Simulation summary

With the RPA on formation and cohesion (on PBEsol's orbitals), we obtain for Rh2TiAl in I4/mmm a cohesive energy by the RPA of 5.61 eV per atom.
Calculations on Sc2Au2In in P4/mbm with the RPA on formation and cohesion (on PBEsol's orbitals) yield a cohesive energy by the RPA of 3.98 eV per atom.
With the RPA on formation and cohesion (on PBEsol's orbitals), we obtain for Pd₃Sb in #59 a cohesive energy by the RPA of 3.76 eV per atom and a formation energy by the RPA of -0.43 eV per atom.
With the RPA on formation and cohesion (on PBEsol's orbitals), we obtain for Pd₆Tl₂B in #123 a cohesive energy by the RPA of 3.72 eV per atom and a formation energy by the RPA of -0.28 eV per atom.
Calculations on CaZn2Si2 in I4/mmm with the RPA on formation and cohesion (on PBEsol's orbitals) yield a cohesive energy by the RPA of 2.72 eV per atom and a formation energy by the RPA of -0.25 eV per atom.
With the RPA on formation and cohesion (on PBEsol's orbitals), we obtain for RhSn in #198 a cohesive energy by the RPA of 4.78 eV per atom.